Q: What does PBE+D3 give for an O_F center in F2 H1 Li1 (space group R3̄m, No. 166) (sublattice concentration 1/16)?
A: The energy of substitution is 4.0 eV.

Q: What does PET-OMat-S (machine-learned potential) give for a Sn_Pb center in Cs2 O3 Pb1 (space group Cmc2₁, No. 36) (sublattice concentration 1/6)?
A: The energy of substitution is -2.2 eV.

Q: What does LDA give for a Ca_In center in F4 In1 Na1 (space group R3̄m, No. 166) (sublattice concentration 1/4) (remark: doubtful: it includes the strain energy of another functional's geometry)?
A: The energy of substitution is -1.4 eV.

Q: What does LDA give for a Cl_S center in Cd2 S1 Se1 (space group P4/nmm, No. 129) (sublattice concentration 1/8) (remark: doubtful: it includes the strain energy of another functional's geometry)?
A: The energy of substitution is -1.1 eV.

Q: What does PBEsol give for C substituting for N in Ge3N4 (space group I-43d) (1 in 16)?
A: The energy of substitution is 2.4 eV.

Q: What does revPBE give for a S_N center (site 2 of 7) in Al2 N7 Sc2 Y3 (space group R3m, No. 160) (sublattice concentration 1/21) (remark: doubtful: it includes the strain energy of another functional's geometry)?
A: The energy of substitution is -0.1 eV.

Task: estimate the LDA result for a S_Se center in I1 Sb1 Se1 (space group Pnma, No. 62) (sublattice concentration 1/8) (remark: doubtful: it includes the strain energy of another functional's geometry).
Answer: energy of substitution -0.2 eV

Q: What does SevenNet-l3i5 (machine-learned potential) give for a Na_Hf center in Hf1 Mo1 N2 (space group P3m1, No. 156) (sublattice concentration 1/9)?
A: The energy of substitution is 1.2 eV.

Task: estimate the PBEsol result for an Ag_Pt center in Al4 Ir1 Ni1 Pt1 Ru1 (space group Pmmm, No. 47) (sublattice concentration 1/4).
Answer: energy of substitution 2.0 eV

Task: estimate the PBEsol result for a Pb_Bi center in Bi2 Br1 Nd1 O4 (space group P4/mmm, No. 123) (sublattice concentration 1/8).
Answer: energy of substitution -0.1 eV

Q: What does LDA give for a Sb_Ge center (next to 3 Ge and 1 Si) in Ge2 Si1 (space group Pmn2₁, No. 31) (sublattice concentration 1/16) (remark: doubtful)?
A: The energy of substitution is 0.9 eV.

Task: estimate the r2SCAN result for a Ni_Cu center in Cu1 Pb3 Zr5 (space group P6₃/mcm, No. 193) (sublattice concentration 1/4).
Answer: energy of substitution -0.2 eV

Q: What does vdW-DF2 give for an Ag_Ca center in Ca1 F4 Mg1 (space group P4/mmm, No. 123) (sublattice concentration 1/4) (remark: doubtful: it includes the strain energy of another functional's geometry)?
A: The energy of substitution is 9.5 eV.

Task: estimate the SevenNet-0 (machine-learned potential) result for a P_Te center in t-Te (sublattice concentration 1/27) (remark: doubtful: it includes the strain energy of another functional's geometry).
Answer: energy of substitution 0.7 eV

Task: estimate the PBE result for an Au_Ni center in Co1 Ni2 Ru1 Si8 (space group P4/mmm, No. 123) (sublattice concentration 1/4).
Answer: energy of substitution 1.7 eV

Q: What does PBE give for a Cu_Ni center in Mn1 Ni1 O6 Ti2 (space group R3, No. 146) (sublattice concentration 1/4)?
A: The energy of substitution is 0.3 eV.